Calculated properties

* ordered Al$_{0.25}$In$_{0.5}$Ga$_{0.25}$As$_{0.25}$P$_{0.75}$ (#8): PBEsol+D3(BJ) energy of formation -0.26 eV per atom
* Ti$_{5}$Si$_{3}$C (#193), neutral carbon antisite on the silicon site ($\mathrm{C_{Si}}$), relative to the pure elements, supercell of 36 atoms: AM05 (remark: doubtful: it includes the strain energy of another functional's geometry) defect formation energy 2.27 eV